When F substituting for O (site 4 of 4) in monazite-type CaSeO4 (P21/c) (1 in 16) is calculated with TASK, the total magnetic moment per cell is 0.999 μ_B and the maximum atom-resolved spin moment is 0.259 μ_B.
We ran DFT-PBEsol on a S_Br center in Ba2F2BrI (P4mm) (substituted fraction x = 1/4) and found that its total magnetic moment per cell is 1 μ_B.
When an Au_Zr center in scheelite-type ZrSiO4 (substituted fraction x = 1/8) is calculated with DFT (r2SCAN), the total magnetic moment per cell is 1 μ_B and the maximum atom-resolved spin moment is 0.405 μ_B.
When a Si_P center in ε-VPO5 (Cc) (substituted fraction x = 1/4) is calculated with DFT (r2SCAN), the total magnetic moment per cell is 0.999 μ_B and the maximum atom-resolved spin moment is 0.115 μ_B.
We ran DFT (LDA) on a V_Cl[0] center (site 3 of 3) in a sheet of Nb3TeCl7 (33-atom simulation cell) and found that its total magnetic moment per cell is 1 μ_B and its maximum atom-resolved spin moment is 0.228 μ_B.
We ran WC on a Vac_V[0] center (site 4 of 5) in V5O12 (P1) (34-atom simulation cell) (remark: doubtful: the cell, or its vacuum, may be too small for this result) and found that its total magnetic moment per cell is 3 μ_B and its maximum atom-resolved spin moment is 1.837 μ_B.
When a Pb_Br[0] center (site 2 of 2) in Na2PbMnBr6 (R3) (30-atom simulation cell) is calculated with vdW-DF2, the total magnetic moment per cell is 14 μ_B and the maximum atom-resolved spin moment is 4.353 μ_B.
When a Se_O center (4-fold site) in hexagonal Gd2O3 (substituted fraction x = 1/18) is calculated with DFT-PBEsol, the total magnetic moment per cell is 84 μ_B and the maximum atom-resolved spin moment is 6.864 μ_B.
When an Ir_Ge center (site 5 of 6) in GeS2 (Pc) (substituted fraction x = 1/12) is calculated with DFT (r2SCAN), the total magnetic moment per cell is 1 μ_B and the maximum atom-resolved spin moment is 0.386 μ_B.
We ran DFT (r2SCAN) on a Ru_Ga center in chalcopyrite CuGaSe2 (I-42d) (substituted fraction x = 1/8) and found that its total magnetic moment per cell is 1 μ_B and its maximum atom-resolved spin moment is 0.812 μ_B.
We ran DFT (r2SCAN) on a Sb_Mn center in ScMnF5 (C2/c) (substituted fraction x = 1/4) and found that its total magnetic moment per cell is 16 μ_B and its maximum atom-resolved spin moment is 4.386 μ_B.
We ran r2SCAN+D4 on a P_O center (site 2 of 3) in double perovskite Ca3TeO6 (substituted fraction x = 1/24) and found that its total magnetic moment per cell is 1 μ_B and its maximum atom-resolved spin moment is 0.452 μ_B.
We ran DFT (LDA) on a Cs_Ba center (12-fold site) in Ba3SrTa2O9 (P-3m1) (11.1% Cs-doped) and found that its total magnetic moment per cell is 0.999 μ_B and its maximum atom-resolved spin moment is 0.087 μ_B.
We ran r2SCAN+D3(BJ) on a V_As[0] center (next to 2 Al and 2 In) in ordered In0.75Al0.25As (Amm2) (32-atom simulation cell) and found that its total magnetic moment per cell is 1 μ_B and its maximum atom-resolved spin moment is 0.119 μ_B.
We ran DFT (r2SCAN) on a Lu_Ta center in cubic double perovskite Sr2AlTaO6 (substituted fraction x = 1/4) and found that its total magnetic moment per cell is 2 μ_B and its maximum atom-resolved spin moment is 0.162 μ_B.
When a V_Cr[0] center in Ba3CrO5 (I4/mcm) (36-atom simulation cell) is calculated with DFT-PBEsol, the total magnetic moment per cell is 2 μ_B and the maximum atom-resolved spin moment is 0.752 μ_B.
When a V_Ba[0] center in BaGa2O4 (Ama2) (42-atom simulation cell) is calculated with SCAN+rVV10, the total magnetic moment per cell is 2 μ_B and the maximum atom-resolved spin moment is 0.650 μ_B.
We ran BEEF-vdW on a Te_Br center (next to 2 Ca) in Rb2CaBr4 (C2/m) (substituted fraction x = 1/20) and found that its total magnetic moment per cell is 1.01 μ_B and its maximum atom-resolved spin moment is 0.426 μ_B.
We ran BEEF-vdW on P substituting for O (site 2 of 2) in SrZrO3 (Pnma) (4.17% P) and found that its total magnetic moment per cell is 1 μ_B and its maximum atom-resolved spin moment is 0.327 μ_B.
We ran TM on a Ge_i[0] center in Ag2FeGeSe4 (Pmn2_1) (32-atom simulation cell) and found that its total magnetic moment per cell is 0.086 μ_B and its maximum atom-resolved spin moment is 3.095 μ_B.
When a N_O center in Sr2ZrMnO6 (Fm-3m) (substituted fraction x = 1/24) is calculated with DFT-PBEsol (remark: not the ground state), the total magnetic moment per cell is 11 μ_B and the maximum atom-resolved spin moment is 2.455 μ_B.
We ran hybrid DFT (HSE06) on a Ga_Fe[0] center in Y3Fe4Ga4 (I-42m) (33-atom simulation cell) (remark: doubtful) and found that its total magnetic moment per cell is 30.16 μ_B.
We ran DFT-PBEsol on Fe substituting for Ag in AgNCO (R-3) (1 in 6) (remark: doubtful: the cell isn't fully relaxed) and found that its total magnetic moment per cell is 3 μ_B and its maximum atom-resolved spin moment is 2.560 μ_B.
We ran r2SCAN+rVV10 on a Ge_Sb center in FrMnSb (P4/nmm) (substituted fraction x = 1/8) and found that its total magnetic moment per cell is 0.966 μ_B and its maximum atom-resolved spin moment is 4.379 μ_B.